## Ni3Sn2V(PO4)6 in R3
r2SCAN+U shifted to the HSE06 gap results
calculated onset above band gap: 0.11 eV
onset of direct absorption at 10 per μm: 3.41 eV
direct absorption at 589 nm: 0.00 per μm
efficiency of an ideal solar cell 0.5 μm thick by direct absorption: 5.9 %